Sn2TeS (space group P21/m) / r2SCAN+rVV10 / density 5.75 g/cm³ / energy above competing phases 37 meV/atom / cohesive energy 3.49 eV/atom
Zr₆Au₃C₄ (space group R3̄m) / DFT-r2SCAN / volume 16.0 Å³ per atom
Cs₆Ag₃Ta₂SbTe₁₂ (space group Fddd) / r2SCANh / volume 42.6 Å³ per atom
Sr₅O₄ (space group C2/m) / r2SCAN+rVV10 / volume 19.8 Å³ per atom
BiMg₂AlMo₆O₂₄ (space group R3) / DFT-HSE06 / calculated band gap 3.13 eV
Cu₆MnHfSb₆F₄₂ (space group R3̄) / DFT-r2SCAN / density 4.18 g/cm³ / energy above competing phases 65 meV/atom / cohesive energy 3.90 eV/atom
SrLaScZrO6 (space group Pc) / DFT-r2SCAN / magnetic moment 0.00 μB per atom
CaAgHgScO₄ (space group P2/m) / DFT-r2SCAN / formation energy -2.18 eV per atom